Within PET-OMat-S (machine-learned potential), AgCu3Al2 (P3m1) is found to have a formation energy per atom of -0.03 eV atom⁻¹. Within B1WC, Ba3In2O5Se (P4/mmm) is found to have a calculated minimum direct band gap of 1.351 eV. BaNb2O6 (C2/m) (-1.6% axial strain in the [001] direction) was studied in SevenNet-l3i5 (machine-learned potential), where its total energy per atom referenced to zero strain equals 1.586 meV/atom and its uniaxial stress σ (positive in tension) equals -1.979 GPa. CdZrAg (P63/mmc) was studied in HSE06, where its cell volume per atom equals 19.9 Å3/atom.